Calculated properties

DFT-PBEsol run on triclinic Li4H4SeSO10 [P1] finished: enthalpy of mixing ΔH_mix from the P21 end members Li2H2SeO5 and Li2H2SO5 = 0.818 meV atom⁻¹